SnPt2Hf2 (P4/mbm) by GGA-PBE => formation energy -0.90 eV atom⁻¹